amorphous InGaZnO_x (In/Ga/Zn molar ratio 4/1/1), O atom (bonded to 1 In and 2 Ga; to 2 In and 2 Ga without the defect; 3.29 Å from the defect) at an O vacancy holding one H (charge -1; as H on metal; the missing O was bonded to 3 In and 1 Zn; nearest metals In at 1.9 Å, Zn at 2.2 Å, In at 2.3 Å, In at 2.5 Å and Ga at 3.2 Å) by r²SCAN (remark: such values missed their lab check; a learned potential made the glass; it may ionize in a larger cell; metals trap two of the electrons, and in HSE06 such forms are almost never as stable as charge +1) → quadrupole coupling C_Q of ¹⁷O 5.09 MHz, field-gradient asymmetry η 0.85
Ga-Zn-O in the amorphous phase (Ga:Zn at. ratio 5:1), O atom (bonded to 4 Ga; 3.01 Å from the defect) at an O vacancy (charge +2; the missing O was bonded to 3 Ga; nearest metals Ga at 1.8 Å, Ga at 2.0 Å, Ga at 2.4 Å, Ga at 3.2 Å and Ga at 3.2 Å) by HSE06 on r2SCAN geometries (remark: such values missed their lab check; a learned potential made the glass) → quadrupole coupling C_Q of ¹⁷O -3.09 MHz
amorphous In-Zn oxide (In:Zn = 1:5), O atom (bonded to 4 Zn at 1.91 to 2.03 Å), defect-free, quenched sample 4 by LAK on r2SCAN geometries (remark: such values missed their lab check; a learned potential made the glass) → quadrupole coupling C_Q of ¹⁷O 2.57 MHz
amorphous Ga-Zn oxide (Ga:Zn = 1:1), O atom (bonded to 2 Ga and 1 Zn at 1.82 to 2.05 Å), defect-free, quenched sample 3 by LAK on r2SCAN geometries (remark: such values missed their lab check; a learned potential made the glass) → quadrupole coupling C_Q of ¹⁷O 3.43 MHz
In-Ga-O in the amorphous phase (In:Ga at. ratio 1:2), O atom (bonded to 1 In and 2 Ga at 1.87 to 2.09 Å), defect-free, quenched sample 5 by LAK on r2SCAN geometries (remark: such values missed their lab check; a learned potential made the glass) → quadrupole coupling C_Q of ¹⁷O 3.74 MHz
amorphous InGaZnO_x (In/Ga/Zn molar ratio 3/2/1), O atom (bonded to 1 In, 1 Ga and 1 Zn; 2.73 Å from the defect) at an O vacancy (charge +2; the missing O was bonded to 1 In, 2 Ga and 1 Zn; nearest metals In at 2.3 Å, Ga at 2.3 Å, Ga at 2.4 Å, Zn at 2.9 Å and Ga at 3.0 Å) by HSE06 on r2SCAN geometries (remark: such values missed their lab check; a learned potential made the glass) → quadrupole coupling C_Q of ¹⁷O 5.93 MHz
amorphous In-Ga oxide (In:Ga = 1:5), O atom (bonded to 3 Ga; 3.97 Å from the defect) at interstitial H (charge -1; as a hydroxyl; nearest metals Ga at 2.5 Å, Ga at 2.5 Å, Ga at 2.6 Å, Ga at 2.6 Å and Ga at 3.0 Å) by r²SCAN (remark: such values missed their lab check; a learned potential made the glass; metals trap two of the electrons, and in HSE06 such forms are almost never as stable as charge +1) → quadrupole coupling C_Q of ¹⁷O 6.70 MHz, field-gradient asymmetry η 0.43
amorphous InGaZnO_x (In/Ga/Zn molar ratio 5/1/6), O atom (bonded to 1 In and 3 Zn; 2.99 Å from the defect) at an O vacancy holding one H (charge +1; as H on metal; the missing O was bonded to 3 In and 1 Zn; nearest metals Zn at 2.0 Å, In at 2.3 Å, In at 2.4 Å, In at 2.8 Å and In at 2.8 Å) by LAK on r2SCAN geometries (remark: such values missed their lab check; a learned potential made the glass) → quadrupole coupling C_Q of ¹⁷O 2.04 MHz
amorphous InGaZnO_x (In/Ga/Zn molar ratio 3/1/1), O atom (bonded to 2 In and 2 Ga; 3.50 Å from the defect) at an O vacancy (charge +2; the missing O was bonded to 2 In and 2 Zn; nearest metals In at 2.0 Å, In at 2.2 Å, Zn at 2.6 Å, Zn at 2.9 Å and Zn at 3.1 Å) by LAK on r2SCAN geometries (remark: such values missed their lab check; a learned potential made the glass; includes a lasting rearrangement of the glass; the sign means little, as η is near 1) → quadrupole coupling C_Q of ¹⁷O -1.62 MHz
amorphous InGaZnO4 (a-InGaZnO4), O atom (bonded to 1 In and 2 Ga; 3.30 Å from the defect) at interstitial H (charge -1; as a hydroxyl; nearest metals Ga at 2.6 Å, Ga at 2.7 Å, In at 2.9 Å, Ga at 3.0 Å and Ga at 3.4 Å) by LAK on r2SCAN geometries (remark: such values missed their lab check; a learned potential made the glass; metals trap two of the electrons, and in HSE06 such forms are almost never as stable as charge +1; includes a lasting rearrangement of the glass) → quadrupole coupling C_Q of ¹⁷O 4.84 MHz
amorphous InGaZnO_x (In/Ga/Zn molar ratio 2/3/1), O atom (bonded to 1 In, 2 Ga and 1 Zn; 2.80 Å from the defect) at an O vacancy holding one H (charge +1; as H on metal; the missing O was bonded to 2 In and 1 Ga; nearest metals Ga at 1.9 Å, In at 1.9 Å, In at 2.5 Å, Ga at 2.9 Å and Zn at 3.0 Å) by LAK on r2SCAN geometries (remark: such values missed their lab check; a learned potential made the glass) → quadrupole coupling C_Q of ¹⁷O 2.94 MHz
amorphous In2O3 (a-In2O3), O atom (bonded to 4 In; 2.51 Å from the defect) at interstitial H (charge -1; as H on metal; nearest metals In at 1.9 Å, In at 2.0 Å, In at 2.8 Å, In at 3.3 Å and In at 3.6 Å) by r²SCAN (remark: such values missed their lab check; a learned potential made the glass; usually not the lowest form at this charge) → quadrupole coupling C_Q of ¹⁷O 2.86 MHz, field-gradient asymmetry η 0.37
In-Zn-O in the amorphous phase (In:Zn at. ratio 1:3), O atom (bonded to 5 Zn; to 4 Zn without the defect; 2.53 Å from the defect) at an O vacancy with one H 2.2 Å away (charge -1; as H on metal; the missing O was bonded to 1 In and 3 Zn; the metals nearest to the vacant site are Zn at 1.6 Å, In at 1.9 Å, Zn at 2.1 Å, Zn at 2.2 Å and Zn at 3.2 Å) by LAK on r2SCAN geometries (remark: such values missed their lab check; a learned potential made the glass; the structure isn't a minimum in HSE06; it may ionize in a larger cell; metals trap two of the electrons, and in HSE06 such forms are almost never as stable as charge +1) → quadrupole coupling C_Q of ¹⁷O 1.51 MHz
In-Ga-O in the amorphous phase (In:Ga at. ratio 1:1), O atom (bonded to 3 In and 1 Ga; 2.77 Å from the defect) at an O vacancy with one H 3.0 Å away (charge +1; as H on metal; the missing O was bonded to 2 In and 2 Ga; the metals nearest to the vacant site are In at 2.2 Å, Ga at 2.4 Å, Ga at 2.4 Å, In at 2.8 Å and Ga at 3.4 Å) by HSE06 on r2SCAN geometries (remark: such values missed their lab check; a learned potential made the glass) → quadrupole coupling C_Q of ¹⁷O 2.57 MHz
amorphous In-Ga oxide (In:Ga = 2:1), O atom (bonded to 1 In and 2 Ga at 1.84 to 2.18 Å), defect-free, quenched sample 8 by r2SCAN with semicore states (remark: such values missed their lab check; a learned potential made the glass) → quadrupole coupling C_Q of ¹⁷O -3.85 MHz
amorphous InGaZnO_x (In/Ga/Zn molar ratio 1/1/2), O atom (bonded to 1 In and 3 Zn; 2.72 Å from the defect) at an O vacancy holding one H (charge -1; as H on metal; the missing O was bonded to 1 In and 3 Zn; nearest metals Zn at 1.7 Å, In at 1.8 Å, Zn at 2.2 Å, Zn at 2.5 Å and Zn at 3.5 Å) by LAK on r2SCAN geometries (remark: such values missed their lab check; a learned potential made the glass; it may ionize in a larger cell; metals trap two of the electrons, and in HSE06 such forms are almost never as stable as charge +1) → quadrupole coupling C_Q of ¹⁷O -1.55 MHz